DFT results

According to LDA, ZrTiSe2H2Br2 (R3m, #160) (-2.25% (0001) biaxial strain) has a theoretical lowest direct bandgap of 1.389 eV.
According to optB88-vdW, scheelite SrWO4 (uniaxial strain ∥ [110]: +3%) has a theoretical lowest direct bandgap of 4.146 eV.
According to HSE06, Hg2Be2S3Te (Cm, #8) has a theoretical lowest direct bandgap of 1.521 eV and a median optical excitation energy of 6.039 eV.
According to HSE06, Cd3Zn2S4Se (Imm2, #44) has a theoretical lowest direct bandgap of 0.967 eV.
At the DD-r²SCANH level, ThSeF2 (Pmmn) (on the lattice of ThSF2) shows a theoretical lowest direct bandgap of 3.928 eV.
At the HSE06 level, CuGa3As2Se2 (P-4m2, #115) shows a theoretical lowest direct bandgap of 0.945 eV and a hole effective mass (harmonic mean over directions) of 0.203 mₑ.
At the LAK level, Sc2CS (R-3m, #166) (remark: doubtful: the gap is so narrow that the bands may be crossed or inverted) shows a theoretical lowest direct bandgap of 0.825 eV.
At the vdW-DF3-opt1 level, C6H6S6 (P2_1/c, #14) (uniaxial strain ∥ [010]: +0.8%) shows a theoretical lowest direct bandgap of 2.336 eV.
At the PBEsol level, GeSi3 (P3m1) (on the lattice of SnSi3) shows a theoretical lowest direct bandgap of 0.386 eV.
At the HSE12 level, LiSn2Cl5 (P1, #1) (+1% (001) biaxial strain) shows a theoretical lowest direct bandgap of 3.745 eV.
At the HSE06 level, Cs2InCl5 (P4/mmm, #123) (uniaxial strain ∥ [100]: +1%) shows a theoretical lowest direct bandgap of 4.416 eV, an energy relative to the unstrained structure of 0.189 meV per atom and a uniaxial tensile stress (negative in compression) of 0.156 GPa.
At the HSE06 level, Cs3RbK2Bi2 (P3m1, #156) shows a theoretical lowest direct bandgap of 0.495 eV.
According to B3LYP, SrBiO3 (P2_1/c, #14) (under +1.5% shear between [100] and [010]) has a theoretical lowest direct bandgap of 2.653 eV.
According to HSE06, Ba3Be3As2PH3 (R3, #146) has a theoretical lowest direct bandgap of 2.675 eV.
At the rVV10 level, C6Al2Cl10N2S4 (P-1, #2) (under an applied pressure of 0.5 GPa) shows a theoretical lowest direct bandgap of 0.761 eV.
At the r²SCAN+D3(BJ) level, C23H11F5Se2S2 (P-1, #2) shows a theoretical lowest direct bandgap of 1.695 eV.